{"compound": "orthorhombic HfNbO8Ti2", "space_group": "C222", "method": "PET-OMat-S (machine-learned potential)", "bulk modulus [GPa]": 177}
{"compound": "YSc3InN5", "space_group": "R3m", "method": "DFT (PBE)", "bulk modulus [GPa]": 181}
{"compound": "hexagonal Fe7Ru", "space_group": "P-6m2", "method": "DFT (PBEsol)", "bulk modulus [GPa]": 325}
{"compound": "monoclinic ordered Ta0.5Nb0.5N", "space_group": "C2", "method": "PET-OMat-S+D3(BJ) (machine-learned potential)", "bulk modulus [GPa]": 348}
{"compound": "PbCaCu2Se4", "space_group": "P4/mmm", "method": "DFT (PBE)", "bulk modulus [GPa]": 46}
{"compound": "ZnSnO3", "space_group": "R-3", "system": "on the lattice of ZnGeO3", "method": "MACE-MPA-0 (machine-learned potential)", "bulk modulus [GPa]": 296}
{"compound": "rhombohedral ordered Ga0.5Al0.5As0.5Sb0.5", "space_group": "R3m", "method": "PET-MAD-S 1.6+D3(BJ) (machine-learned potential)", "bulk modulus [GPa]": 61}
{"compound": "orthorhombic Cu3LiNi3Sn", "space_group": "Amm2", "method": "SevenNet-0 (machine-learned potential)", "bulk modulus [GPa]": 133}